Task: estimate the r2SCAN+U result for NaAg2CeCl6 (P21/c).
Answer: shortest Ag–Cl distance 2.58 angstrom, shortest Na–Cl distance 2.72 angstrom and shortest Ce–Cl distance 2.75 angstrom

Q: What does DFT-r2SCAN give for ordered SrIn0.5Al1.5 (Cm)?
A: The distance between nearest aluminum atoms is 2.74 angstrom, the shortest In–Al distance is 2.87 angstrom, the shortest Sr–Al distance is 3.27 angstrom and the shortest Sr–In distance is 3.31 angstrom.

Task: estimate the DFT-r2SCAN result for C1 Sb2 Ti6 (I4/mmm).
Answer: shortest Ti–C distance 2.13 angstrom and shortest Ti–Sb distance 2.90 angstrom

Q: What does DFT-r2SCAN give for Cu3 La7 (P6_3mc)?
A: The shortest La–Cu distance is 2.99 angstrom.

Task: estimate the DFT-r2SCAN result for Mg3Pd4Sb (R-3m).
Answer: shortest Mg–Pd distance 2.70 angstrom and shortest Pd–Sb distance 2.78 angstrom

Q: What does r2SCAN+rVV10 give for Bi3 Pa1 S8 Tl3 (R-3m)?
A: The shortest Pa–S distance is 2.74 angstrom, the shortest Bi–S distance is 2.83 angstrom and the shortest Tl–S distance is 3.18 angstrom.

Task: estimate the r2SCAN+rVV10 result for Sc2At3 (C2/m).
Answer: shortest Sc–At distance 2.94 angstrom and distance between nearest scandium atoms 3.03 angstrom

Task: estimate the DFT-r2SCAN result for Pt2 Y3 Zn1 (P4/mmm).
Answer: shortest Y–Pt distance 3.00 angstrom and shortest Y–Zn distance 3.08 angstrom

Task: estimate the r2SCAN+rVV10 result for Y3Sc2Sb3 (P63/mcm).
Answer: shortest Y–Sb distance 3.02 angstrom and distance between nearest scandium atoms 3.04 angstrom

Task: estimate the DFT-r2SCAN result for Pt1 S4 Se3 Y8 (R-3m).
Answer: shortest Y–S distance 2.76 angstrom, shortest Y–Pt distance 2.79 angstrom and shortest Y–Se distance 2.89 angstrom

Q: What does DFT-r2SCAN give for Cu3 Ga2 Y2 (C2/m)?
A: The distance between nearest copper atoms is 2.46 angstrom, the shortest Cu–Ga distance is 2.50 angstrom and the shortest Y–Cu distance is 2.90 angstrom.

Q: What does DFT-r2SCAN give for Mo5 W7 (Cmmm)?
A: The distance between nearest molybdenum atoms is 2.73 angstrom, the shortest W–Mo distance is 2.74 angstrom and the distance between nearest tungsten atoms is 2.74 angstrom.

Q: What does r2SCAN+rVV10 give for C8H5ClN4 (P-1)?
A: The shortest C–H distance is 1.08 angstrom, the shortest C–N distance is 1.32 angstrom, the distance between nearest carbon atoms is 1.39 angstrom and the shortest C–Cl distance is 1.73 angstrom.

Task: estimate the r2SCAN+rVV10 result for At2 C1 Lu2 (P-3m1).
Answer: shortest Lu–C distance 2.53 angstrom and shortest Lu–At distance 3.12 angstrom

Q: What does DFT-r2SCAN give for Ge4 Sc1 Ti6 (R-3m)?
A: The shortest Sc–Ge distance is 2.66 angstrom and the shortest Ti–Ge distance is 2.68 angstrom.

Q: What does DFT-r2SCAN give for Ba2Mg16Ga (R3m)?
A: The shortest Mg–Ga distance is 2.90 angstrom, the distance between nearest magnesium atoms is 3.02 angstrom, the shortest Ba–Ga distance is 3.55 angstrom and the shortest Ba–Mg distance is 3.75 angstrom.